Simulation summary

When Sb substituting for Ge in CaGe2P2 (space group R-3m) (1 in 14) is calculated with rev-vdW-DF2, the density of states within about 0.4 eV of the Fermi energy is 0.188 states/eV per atom.
When S<sub>O</sub> in LiLa<sub>2</sub>FeO<sub>6</sub> (space group R-3) (doped with 16.7% sulfur) is calculated with BEEF-vdW (remark: not the ground state), the net μ<sub>spin</sub> per cell is 3 μB and the largest local magnetic moment (spin contribution) is 2.382 μB.
We ran HSE06 on a neutral Se vacancy (next to 3 Cr and 1 Cu) in Cu2Cr3SbSe8 (space group R-3m) (28-atom cell) and found that its net μ<sub>spin</sub> per cell is 18.13 μB and its largest local magnetic moment (spin contribution) is 3.327 μB.
When Fr<sub>2</sub>RbLuF<sub>6</sub> (space group Fm-3m) is calculated with PBEsol (remark: doubtful: two programs disagree under PBEsol), the hole effective mass m<sub>h</sub>* harmonically averaged over directions is 5.805 m0.
We ran PBEsol on ordered LaSe<sub>0.5</sub>S<sub>1.5</sub> (space group Imm2) and found that its hole effective mass m<sub>h</sub>* harmonically averaged over directions is 0.644 m0 and its ΔH<sub>mix</sub> relative to LaSe<sub>2</sub> (Immm) and LaS<sub>2</sub> (Immm) is -15.43 meV per atom.
We ran PBEsol+D3(BJ) on Sb<sub>Si</sub> in Ga<sub>2</sub>SiS (space group I-42d) (doped with 25% antimony) and found that its calculated largest spacing between adjacent energy levels near the Fermi level is 1.020 eV and its calculated energy gap between occupied and unoccupied states is 0.000 eV.
We ran PBEsol on neutral Va<sub>O</sub> in La<sub>2</sub>Y<sub>2</sub>Sn<sub>2</sub>O (space group I4/mmm) (simulation box of 35 atoms) and found that its density of states within about 0.4 eV of the Fermi energy is 0.872 states/eV per atom.
When Mg2Zn3S5 (space group I-4m2) is calculated with GAM, the calculated minimum vertical band gap is 3.011 eV.